According to rVV10, C₄H₅N₃O₂ (P1, triclinic) (at 6 GPa) has an effective mass of electrons of 2.08 m_0.
According to HSEsol, Ca2MgAg4Ga3 (P-4m2) has a density of states N(E) averaged over approximately EF ± 0.2 eV of 0.369 states/eV per atom.
According to r2SCAN, AlMn₄Hf₃ (R-3m, rhombohedral) has a net spin moment of 0.9 μB/atom.
According to r2SCAN, TiAlO3 (R-3) (+0.5% biaxial strain in the (0001) plane) has an ε⊥ (normal to the (0001) plane) of -0.371 %.
At the PBEsol level, Ga₂AgCuW₄ (Pm, monoclinic) ((001) biaxial strain, ε = +3%) shows an atomic volume of 16 Å³/atom.
At the vdW-DF-cx level, PtCo₃Fe₄B₄ (Amm2, orthorhombic) shows a density of states N(E) averaged over approximately EF ± 0.4 eV of 0.865 states/eV per atom, a spin polarisation of the electronic states near the Fermi level of -34.14 % and a max. atomic spin moment ms of 2.102 μ_B.
At the HSE06+D3(BJ) level, Te₄As₃PO₂ (Cm, monoclinic) shows a theoretical direct gap Eg,dir of 0.813 eV and a directional harmonic mean hole mass ⟨1/mh*⟩⁻¹ of 0.430 m_0.
At the r2SCAN level, Al₄N₂AsSb (P3m1, trigonal) (at 10 GPa) shows an atomic volume of 15 Å³/atom.
According to N12, BiPbRb (P6₃mc, hexagonal) has a ΔHf of -0.1 eV atom⁻¹.
At the PBEsol level, Pb₂LaCsO₆ (P4/mmm, tetragonal) shows a density of states N(E) averaged over approximately EF ± 0.2 eV of 0.204 states/eV per atom.
According to PBEsol, Sn₂SSeTe₂ (C2, monoclinic) (C2 site ordering, fraction of unlike pairs = 100%) has an atomic volume of 31 Å³/atom.
According to GLLB-SC, Al2SSe2 (I41md) (at 2 GPa) has an effective mass of electrons of 0.42 m_0.
According to HSE06, Ga₃NiMg₂ (R-3m, rhombohedral) has a density of states N(E) averaged over approximately EF ± 0.4 eV of 0.280 states/eV per atom.
According to MACE-MPA-0 (machine-learned potential), AlCuCo (I4mm, tetragonal) has an atomic volume of 12 Å³/atom.
Measurements on unstrained CuFeS2 (chalcopyrite, I-42d) find a density of 4.088 g/cm³ (at STP). At the PBEsol level, CuFeS2 (I-4) (+3% uniaxial strain along [001]) shows a length of lattice vector a of 5.088 angstrom, a lattice parameter c of 10.49 angstrom, a calculated density of 4.487 g/cm3, a mean nearest-neighbor separation of 2.211 angstrom, a shortest S–neighbor distance in the first coordination shell of 2.196 angstrom and a longest S bond length in the first coordination shell of 2.258 angstrom.
At the WC level, CdMnPbF₆ (P312, trigonal) shows an effective mass of electrons of 0.64 m_0.
At the rev-vdW-DF2 level, InAl₃Zn₄La₄ (Pm, monoclinic) shows a theoretical band gap of 0.0 eV.
At the r²SCAN+D3(BJ) level, C₁₄H₁₂N₂Se₄ (P-1, triclinic) shows a calculated density of 2.496 g/cm3, a mean nearest-neighbor separation of 1.214 angstrom, a length of lattice vector a of 3.176 angstrom, a lattice constant b of 9.329 angstrom, a lattice parameter c of 12.60 angstrom and a mean first-shell distance ⟨R⟩ for the Se site of 1.871 angstrom.
When unstrained AlAgSe2 (chalcopyrite, I-42d) is measured, the refractive index is 2.47. At the PBEsol level, chalcopyrite AlAgSe₂ (I-42d, tetragonal) (uniaxial [001] strain of -1%) shows a threshold energy for strong absorption (10 per micrometer) of 2.673 eV, an optical reflectance for 589 nm light of 26.23 %, a real refractive index (589 nm) of 3.083, a k at 589 nm of 0.216, a real refractive index (193 nm) of 2.017 and a k at 193 nm of 2.055.
According to optB86b-vdW, C₄₈H₂₀Cl₄ (P-1, triclinic) (remark: doubtful: it includes the strain energy of another functional's geometry) has a ΔHf of 0.0 eV atom⁻¹.
According to r²SCAN+SOC, Ni₂CoTi (P4/mmm, tetragonal) has a density of states N(E) averaged over approximately EF ± 0.2 eV of 0.473 states/eV per atom, a max. atomic spin moment ms of 0.926 μ_B and a magnitude of the largest atomic orbital magnetic moment of 0.035 μ_B.
According to LDA, InBiSe2 (R3m) (+0.5% uniaxial strain along [1-100]) has an E_strained − E_unstrained of 0.095 meV atom⁻¹ and a tension-positive uniaxial stress of 0.229 GPa.
According to MN15-L, Bi₄Sr₄K₂RbCs (I4mm, tetragonal) ((001) biaxial strain, ε = +1.6%) has an effective mass of electrons of 0.19 m_0.
At the r²SCAN+rVV10 level, Hg3GeO4 (P1) (remark: doubtful) shows a directional harmonic mean hole mass ⟨1/mh*⟩⁻¹ of 1.142 m_0.